DFT results

Task: estimate the r²SCAN result for Ti2ZnC in P63/mmc.
Answer: incompressibility 133 GPa

Q: What does r²SCAN+U give for Zr7SnMo8O32 in I-4, No. 82?
A: The incompressibility is 221 GPa.

Task: estimate the r²SCAN result for Co3InSnS2 in R-3m, No. 166.
Answer: incompressibility 114 GPa

Task: estimate the r²SCAN result for Ni2Ir in Immm, No. 71.
Answer: incompressibility 251 GPa

Task: estimate the r²SCAN result for Co3Ga2Ge in Cmmm, No. 65.
Answer: incompressibility 186 GPa

Q: What does r²SCAN+rVV10 give for BiRhS in P213?
A: The incompressibility is 125 GPa.

Q: What does GGA-PBEsol give for BaNi3Si2 in P6_3/mmc, No. 194?
A: The incompressibility is 99 GPa.

Task: estimate the r²SCAN+rVV10 result for Nd10In3Te3 in P-62m, No. 189.
Answer: incompressibility 57 GPa